Calculated properties

When an O atom (bonded to 3 In; to 3 In and 1 Ga without the defect; 3.95 Å from the defect) at an O vacancy (charge 0; the missing O was bonded to 3 In and 1 Ga; nearest metals In at 1.7 Å, In at 2.0 Å, Ga at 2.2 Å, In at 2.7 Å and Ga at 3.3 Å) in amorphous In-Ga-O with In:Ga = 2:1 is calculated with LAK on r2SCAN geometries (remark: such values missed their lab check; a learned potential made the glass; includes a lasting rearrangement of the glass), the quadrupole coupling C_Q of ¹⁷O is -1.46 MHz.
We ran LAK on r2SCAN geometries on an O atom (bonded to 1 In and 3 Zn; 3.17 Å from the defect) at an O vacancy holding one H (charge -1; as H on metal; the missing O was bonded to 2 Ga and 1 Zn; nearest metals Ga at 2.0 Å, Ga at 2.2 Å, In at 2.6 Å, Zn at 2.6 Å and Ga at 3.3 Å) in a-InGaZnO4 (low density, 5.24 g/cc) (remark: such values missed their lab check; a learned potential made the glass; it may ionize in a larger cell; metals trap two of the electrons, and in HSE06 such forms are almost never as stable as charge +1) and found that its quadrupole coupling C_Q of ¹⁷O is -1.51 MHz.